DFT results

With LAK with a full core hole on r2SCAN geometries, we obtain for an O atom (of a hydroxyl; neighbours In at 2.14 Å (which has 5 O), In at 2.16 Å (5 O), Zn at 2.26 Å (5 O); H at 0.984 Å; 0.98 Å from the defect) at interstitial H (charge +1; as a hydroxyl; nearest metals In at 2.6 Å, Zn at 2.6 Å, Ga at 2.7 Å, In at 2.8 Å and Zn at 2.8 Å) in amorphous InGaZnO4 with a low mass density of 5.24 g cm⁻³ (broadening = 1 eV, energy calibrated to expt. ZnO peak) (remark: not checked against measurements; a learned potential made the glass) a X-ray absorption cross-section σ at O K-edge peak 1 of 2 of 1.13 Mb and a maximum cross-section σ_max of O K-edge absorption peak 2 of 2 of 1.08 Mb.